With DFT (r2SCAN), we obtain for interstitial F at the coincidence interface of tetragonal MoSi2(110) with N-terminated wurtzite AlN(000-1) (one solute atom per 0.71 nm², with AlN strained -2.8% and -3.1% to fit a 4:9 surface-cell match at 0.1° rotation) (remark: not checked against measurements; an idealized interface, with no sites tried inside the AlN; a lower, rearranged form isn't counted; a lower, rearranged form on a fracture surface isn't counted; the conductor would break within itself first; the fracture surfaces are metastable; includes a transfer of charge that parted faces wouldn't have) an interstitial-solute segregation energy to the AlN fracture surface from bulk MoSi<sub>2</sub> (negative for favorable segregation) of -5.09 eV.